Simulation summary

Ir(CH₂CHCH)(CO)₃ adsorbed on Si-terminated IrSi(011) (axes b < a < c) / RPBE//rev-vdW-DF2 (remark: the same calculation in rev-vdW-DF2 missed its lab check; some starts fell apart, so it may be short-lived) / E_f (vs. Ir(s), CH₄(g), H₂O(g), H₂(g)) 9.55 eV
amorphous InGaZnO4 with 6.9 OH per nm², surface O atom (bonded to Ga, and to W of the adsorbate; 0.5 Å below the adsorbate-free surface's top heavy atom) beside the adsorbed product of the step O-H* + WF6 → O-WF5* + HF, coverage 0.86 per nm² / r2SCAN+rVV10 (remark: one small patch, and a learned potential made the glass; the surface is metastable, as it has a lower form; the product may have lower forms) / d_O-Ga 1.89 Å / length of the O-W bond to the adsorbed species 1.79 Å
the reaction H2* + Cl* → HCl* + H* on Ru(0001) precovered with 6.9 Cl per nm², 1.02 nm² cell / r2SCAN+rVV10//rev-vdW-DF2 (remark: the same calculation in rev-vdW-DF2 missed its lab check on clean surfaces' barriers; it binds differently on the clean surface; the clean surface's value is doubtful) / ΔΔE_TS (covered − clean, each vs. gas phase) 1.22 eV
4H-SiC in P63mc, interstitial Mg / DD-RSH-CAM + a hydrogenic model with r2SCAN's band mass (remark: a lower state may be missing; this method missed its lab check) / ε(+2/+1) − E_v 3.15 eV / E_c − ε(+2/+1) 0.19 eV / ε(+1/0) − E_v 3.29 eV / E_c − ε(+1/0) 0.05 eV
interstitial H in the subsurface of Si-terminated C54-TiSi₂(111), axes a < b < c, 1.5 H atoms/nm², most stable site up to 2.15 Å deep / RPBE on rescaled rev-vdW-DF2 geometries (remark: the same calculation in rev-vdW-DF2 missed its lab check on pure metals; the clean surface is partly reconstructed) / hydrogen absorption energy E_abs referenced to gas-phase 1/2 H₂ (negative values are exothermic) 0.62 eV / energy with respect to surface-adsorbed H 0.77 eV
β-Si3N4(0001) with 6.0 NH2 and 6.0 NH per nm², band of the C-C stretch of CH bonded to two C and Hf (mixed with the bend of CH bonded to two C and Hf; C-C stretch of CH3 bonded to C; the 3rd highest in wavenumber of 3 such; one mode per cell) at the reacting site after the step N-H* + Hf(MeCp)2Me(OMe) → N-Hf(MeCp)2(OMe)* + CH4, 1.5 nm² cell / GGA-PBEsol (remark: such values missed their lab check in r2SCAN+rVV10; the product may have lower forms) / vibrational frequency in the harmonic approximation 1248 cm⁻¹
non-crystalline SiO₂, reaction Si-O + HCl → Si-Cl + H-O of one molecule with one Si-O bond, at one 1.62 Å bond picked as typical, with the attacked Si bonded to 4 O, and the leaving O to 2 Si at an angle of 140° to the bond, before the molecule comes / r2SCAN+rVV10 (remark: a learned potential made the glass) / attacked-Si Bader charge 3.27 e / atoms-in-molecules (AIM) net charge of the leaving oxygen -1.63 e
gas-phase reaction Zn(C2H5)Br → ZnHBr + C2H4 / transition-state theory on ωB97M-V//PBE0-D3(BJ) with Lindemann falloff (remark: this method missed its lab check on main-group rates) / log10 k(T, p) in s⁻¹ for T = 300 °C, p = 100 Pa, bath gas N₂ -6.7
diamond cubic Si in Fd-3m, Be on Si's site, charge -2, no free-carrier scattering, 1e20 defects/cm³ / PBEsol (partly with r2SCAN force constants) + T-matrix and Boltzmann transport (remark: the same calculation in r2SCAN missed its lab check on dopants that give free carriers) / phonon thermal conductivity at room temperature with the defect's mass mismatch but unchanged force constants 117 W m-1 K-1 / phonon thermal conductivity at room temperature with defect-induced force-constant changes but no mass difference 109 W m-1 K-1
uncovered (111) face of aluminum, surface Al atom (bonded to H and 6 Al; 0.4 Å above the adsorbate-free surface's top heavy atom) beside reacted HBr (split into Br (on Al) and H (on Al)), coverage 0.91 per nm² / r2SCAN on r2SCAN+rVV10 geometries (remark: other products may be lower) / atoms-in-molecules (AIM) charge on Al in the ground state 0.89 e / QTAIM charge of Al in the presence of the core hole, including the hole's charge -0.46 e
bare, unpassivated (-111) surface of the monoclinic polymorph of HfO₂, surface Hf atom (bonded to 6 O, and to O of the adsorbate; 1.3 Å below the adsorbate-free surface's top heavy atom) beside the adsorbed product of the step MoO2Cl2 → MoO2Cl* + Cl*, coverage 0.76 per nm² / HSE06 ΔSCF on r2SCAN+rVV10 geometries (remark: its lab check passed, but had no case like this; the product may have lower forms; less sure for a transition metal in a compound) / XPS chemical shift of Hf 4f7/2 from the substrate component 0.25 eV
the reaction MoOCl3* → MoOCl2* + Cl* on Mo(321) / RPBE//rev-vdW-DF2 (remark: it probably has a faster way to split; no saddle, as the path falls straight to the products) / ΔE_max of the proposed path vs. adsorbed reactant 0.06 eV / E_max(proposed path) − E(gas-phase reactant) -4.31 eV
individual K atom on a free-standing 1H-MoS₂ membrane with a hole of one Mo atom and the six S atoms bonded to it, where it lands, in a periodic sheet of 74 atoms / HSE06+rVV10 on r2SCAN+rVV10 geometries / HOMO level, with the atom-side vacuum level as zero -5.55 eV / E_LUMO − E_vac (atom side) -4.80 eV
polar orthorhombic (Pca21) Hf0.5Zr0.5O2 with Gd on 3.12% of the cation sites and F on 1.56% of the anion sites, stress-free, one quasi-random Zr16Hf15GdO63F cell, single domain, axis 1 the long one and 3 along the polarization as counted from fluorite / r2SCAN+rVV10 (remark: not checked against measurements) / piezoelectric coefficient d33 -2.5 pm/V / piezoelectric coefficient d31 -2.4 pm/V / piezoelectric coefficient d32 -2.4 pm/V / piezoelectric coefficient d15 -2.6 pm/V / piezoelectric coefficient d24 7.5 pm/V / d33,f piezo coefficient of a clamped thin film (c-axis direction) -4.03 pm/V
bixbyite Y₂O₃, migration of the Mg interstitial, path: the lowest for long-range travel, charge +2 / r²SCAN (remark: a rival form or path lies close; not checked against measurements) / minimum eigenvalue of ΔP_ij = P_ij(saddle) − ⟨P_ij(ground state)⟩, averaged over orientations, P being the elastic dipole tensor (positive for expansion) -7.6 eV / intermediate principal value of the saddle-point elastic dipole tensor relative to the orientation-averaged ground state (positive = expansive) 2.2 eV / maximum eigenvalue of the elastic dipole difference P_saddle − ⟨P_gs⟩, with ⟨ ⟩ the average over orientations (positive = expansive) 4.6 eV
O vacancy with 2 added H atoms near the amorphous Al₂O₃/amorphous InGaZnO₄ interface, 0.7 Å into the amorphous InGaZnO4 from interface 2 / HISS (remark: one site in one model; a lower structure may be missing; the passivant doesn't stay bonded at the defect; an unsure charge correction; its depth differs with its charge; not checked against measurements) / binding energy against dissociation into 2 free H atoms (positive = bound), at E_F = E_V of amorphous InGaZnO₄ 12.60 eV / binding energy against dissociation into 2 free H atoms (positive = bound), at E_F = E_V + E_g/2 of amorphous InGaZnO₄ 9.05 eV
a-In-Zn-O (cation ratio In:Zn = 1:3), Zn atom (neighbours O at 1.97, 1.97, 2.00 and 2.04 Å; nearest metal Zn at 2.87 Å; 3.69 Å from the defect) at an O vacancy (charge +2; the missing O was bonded to 3 In and 1 Zn; nearest metals In at 2.0 Å, In at 2.2 Å, In at 2.6 Å, Zn at 2.8 Å and Zn at 2.9 Å) / LAK ΔSCF on r2SCAN geometries (remark: not checked against measurements; a learned potential made the glass; includes a lasting rearrangement of the glass; without the cell's charged background, about 0.2 eV higher per unit of positive charge) / Zn 2p core-level shift (CLS) from the mean Zn binding energy in the pristine film 0.10 eV
gas-phase reaction CH3C(O)CHCCH2 → CH2CCHCO + CH3 / r2SCAN-D4//PBE0-D3(BJ) (remark: not checked against measurements) / ΔH_rxn at 298 K 333.7 kJ mol⁻¹
bond scission in a free Mo(CO)₅(PH₃) molecule to form Mo(CO)₅ and PH₃ / r2SCAN-D4//ωB97X-D3(BJ) (remark: not checked against measurements) / D_0 1.39 eV
amorphous gallium zinc oxide (1:5 Ga:Zn) with one O replaced by F, at an O site originally bonded to Ga at 1.84 Å, Zn at 1.96 Å, Zn at 2.06 Å, Zn at 2.15 Å / HISS (remark: a learned potential made the glass; not checked against measurements; one site in one model) / reaction energy for filling the oxygen vacancy with ½F₂ (charge state 0 → +1, Fermi level at the CBM, negative if favorable) -3.84 eV / reaction energy for filling the oxygen vacancy with ½F₂ (charge state +2 → +1, Fermi level at the CBM, negative if favorable) -6.25 eV
gas-phase ion-pair formation e⁻ + HfEt(NMe2)3 → Hf(NMe2)3⁺ + C2H5⁻ + e⁻ / ωB97M-V//ωB97X-D3(BJ) (remark: not checked against measurements) / 0 K thermochemical threshold energy 8.77 eV
adsorbate-free (111) surface of CoSi₂ with Si/Co/Si as its top three atomic layers, surface Co atom (bonded to 7 Si, and to Se of the adsorbate; 0.4 Å below the adsorbate-free surface's top heavy atom) beside intact adsorbed H2Se, coverage 0.91 per nm² / r2SCAN on r2SCAN+rVV10 geometries (remark: at best metastable, as a reacted form is lower) / atoms-in-molecules (AIM) charge on Co in the ground state -0.73 e / QTAIM charge of Co in the presence of the core hole, including the hole's charge -0.50 e
clean Si(001)-2×1, calculated in a cell of four dimers, neutral Ge atom on Si's site, 1.18 nm² cell / r2SCAN+rVV10 / change in the cell's outward dipole (with Ge in the sixth atomic layer, from the slab with Ge in the ninth atomic layer) 0.00 e Å
clean anatase TiO₂(101) surface, Cl atom (bonded to Ti of the surface; one of 2 alike) of the adsorbed product of the step HfCl3* → HfCl2* + Cl* (earlier: HfCl4 dissociates at its bond to Cl), coverage 0.86 per nm² / PBEsol ΔSCF on r2SCAN+rVV10 geometries (remark: its lab check passed, but had no case like this; the product may have lower forms) / binding energy E_b of the chlorine 2p3/2 level with respect to the vacuum level of the surface without adsorbates (calibrated to one measured line) 203.15 eV